DFT results

Compound	System	Theory	Remark	Result
bulk InP (F-43m) in which Mg substitutes for 6.25% of the In (N_Mg = 1.2×10²¹ cm⁻³)	periodically arranged neutral dopants, cell fixed to the undoped r2SCAN+rVV10 one	DFT (r2SCAN)	the same calculation in HSE06 missed its lab check	change from spin-orbit coupling in the optical effective mass (undoped host with as many holes in rigid bands) 4 %
bulk SiGe (F-43m) in which 3.12% of the silicon sites are occupied by boron (impurity density 7.3×10²⁰ cm⁻³)	ordered alloy, periodically repeated neutral dopants, lattice constants fixed at the undoped r2SCAN values	DFT (r2SCAN)	the same calculation in HSE06 missed its lab check	change from spin-orbit coupling in the optical effective mass (undoped host with as many holes in rigid bands) 8 %
bulk GaAs (F-43m) in which 3.7% of the arsenic sites are occupied by selenium (impurity density 8.1×10²⁰ cm⁻³)	neutral dopants on a regular lattice, r2SCAN cell of the dopant-free crystal	DFT (r2SCAN)	the same calculation in HSE06 missed its lab check	change from spin-orbit coupling in the optical effective mass (undoped host with as many electrons in rigid bands) 0.0 %
N-doped 3C-SiC (F-43m) with 6.25% of the C sites substituted (3.0×10²¹ cm⁻³)	neutral dopants on a regular lattice, r2SCAN cell of the dopant-free crystal	DFT (r2SCAN)	the same calculation in HSE06 missed its lab check	change from spin-orbit coupling in the optical effective mass (undoped host with as many electrons in rigid bands) 0.0 %
Si (Fd-3m) with B on 1.56% of the Si sites (7.7×10²⁰ cm⁻³)	periodic array of neutral dopants, at the undoped r2SCAN lattice	DFT (r2SCAN)	the same calculation in HSE06 missed its lab check	change from spin-orbit coupling in the optical effective mass (undoped host with as many holes in rigid bands) 2 %
bulk SiGe (F-43m) in which 3.7% of the germanium sites are occupied by antimony (impurity density 8.7×10²⁰ cm⁻³)	ordered alloy, periodically repeated neutral dopants, lattice constants fixed at the undoped r2SCAN values	DFT (r2SCAN)	the same calculation in HSE06 missed its lab check	change from spin-orbit coupling in the optical effective mass (undoped host with as many electrons in rigid bands) 0.0 %
bulk GaAs (F-43m) in which Te substitutes for 6.25% of the As (N_Te = 1.4×10²¹ cm⁻³)	neutral dopants on a regular lattice, r2SCAN cell of the dopant-free crystal	DFT (r2SCAN)	the same calculation in HSE06 missed its lab check	change from spin-orbit coupling in the optical effective mass (undoped host with as many electrons in rigid bands) 0.0 %
P-4m2 Si3Ge with 7.5×10²⁰ Ga atoms/cm³ occupying 6.25% of the Ge positions	ordered alloy, periodically repeated neutral dopants, lattice constants fixed at the undoped r2SCAN values	DFT (r2SCAN)	the same calculation in HSE06 missed its lab check	change from spin-orbit coupling in the optical effective mass (undoped host with as many holes in rigid bands) 5 %
niobium-doped 2H-MoS2 (P63/mmc) at a doping level of 7.7×10²⁰ atoms/cm³ (4.17% Mo-site substitution)	periodically doped layered bulk, dopants neutral, r2SCAN+rVV10 cell kept as before doping	r2SCAN on r2SCAN+rVV10 geometries	the same calculation in HSE06 missed its lab check	change from spin-orbit coupling in the optical effective mass (undoped host with as many holes in rigid bands) 0.0 %
2H-WSe2 (space group P63/mmc) doped with 2.0×10²¹ cm⁻³ niobium occupying 12.5% of the tungsten sites	periodically doped layered bulk, dopants neutral, r2SCAN+rVV10 cell kept as before doping	r2SCAN on r2SCAN+rVV10 geometries	the same calculation in HSE06 missed its lab check	change from spin-orbit coupling in the optical effective mass (undoped host with as many holes in rigid bands) 9 %
Ge:Tl (Fd-3m, [Tl] = 3.4×10²⁰ cm⁻³, 0.781% of Ge sites)	periodic array of neutral dopants, at the undoped r2SCAN lattice, conduction band edge taken at L	DFT (r2SCAN)	the same calculation in HSE06 missed its lab check	change from spin-orbit coupling in the optical effective mass (undoped host with as many holes in rigid bands) 18 %
GaN:S (P6₃mc) with [S] = 9.2×10²⁰ cm⁻³ (2.08% of N sites)	neutral dopants on a regular lattice, r2SCAN cell of the dopant-free crystal	DFT (r2SCAN)	the same calculation in HSE06 missed its lab check	change from spin-orbit coupling in the optical effective mass (undoped host with as many electrons in rigid bands) 0.0 %